First-principles data

The (001) surface of Ta in Im-3m, no. 229 (14.8 Å film) was studied in HSE06 hybrid DFT, where its calculated band gap equals 0.00 eV. In the lab, bulk Ta (Im-3m) shows a band gap of 0 eV (a metal, no gap).

Within r2SCAN meta-GGA, TbSeO<sub>3</sub>Cl in Pnma, no. 62 is found to have a calculated band gap of 1.29 eV.

Within DD-RSH-CAM, In<sub>3</sub>Al<sub>2</sub>P<sub>2</sub>As<sub>3</sub> in Imm2, no. 44 is found to have a calculated widest DOS gap near the Fermi level E<sub>F</sub> of 1.481 eV and a calculated E<sub>LUMO</sub> − E<sub>HOMO</sub> of 1.481 eV.

Within RS-DDH, the O<sub>F</sub> defect in RhF<sub>3</sub> in Fd-3m, no. 227 (4.17% O) is found to have a calculated widest DOS gap near the Fermi level E<sub>F</sub> of 3.488 eV, a calculated E<sub>LUMO</sub> − E<sub>HOMO</sub> of 3.488 eV, a cell spin magnetic moment of 1 Bohr magnetons and a max. atomic spin moment m<sub>s</sub> of 0.578 Bohr magnetons.

TaNb14Rh in P4/mmm was studied in SOGGA, where its density of states within about 0.4 eV of the Fermi energy equals 1.166 states/eV per atom.

Within mBEEF, the V<sub>Te</sub><sup>0</sup> defect (3-fold site) in BiTeO<sub>4</sub> in Cc, no. 9 (24-atom cell) is found to have a calculated widest DOS gap near the Fermi level E<sub>F</sub> of 1.133 eV and a calculated E<sub>LUMO</sub> − E<sub>HOMO</sub> of 0.439 eV.

HfZr<sub>4</sub>N<sub>5</sub> in I4/mmm, no. 139 was studied in mBEEF, where its density of states within about 0.4 eV of the Fermi energy equals 0.315 states/eV per atom.

In<sub>3</sub>Al<sub>2</sub>BAs<sub>6</sub> in Cm, no. 8 was studied in SOGGA11, where its calculated band gap equals 0.00 eV.

Within GGA-PBEsol, a slab cut parallel to the (110) plane of Fe<sub>4</sub>IrAl<sub>5</sub> (about 8 Å thick, with Ga for the outermost Al) is found to have a mean NN distance of 2.488 angstrom, a separation of the outermost nuclei along the surface normal of 6.662 angstrom and a shortest interatomic distance between a substituted site and the remainder of the film of 2.467 angstrom.

Within GGA-PBEsol, the P<sub>O</sub> defect (site 1 of 6) in Zn<sub>2</sub>BiVO<sub>6</sub> in P-1, no. 2 (1 in 24) is found to have a cell spin magnetic moment of 1 Bohr magnetons and a max. atomic spin moment m<sub>s</sub> of 0.328 Bohr magnetons.

Within r2SCAN meta-GGA, the (110) surface of SrMg<sub>4</sub> in I4/m, no. 87 (15.2 Å film) is found to have a vacuum work function of 3.76 eV.

C substituting for P (site 3 of 5) in Nb8AsP7 in Amm2 (1 in 14) was studied in r2SCAN meta-GGA, where its density of states within about 0.4 eV of the Fermi energy equals 0.328 states/eV per atom.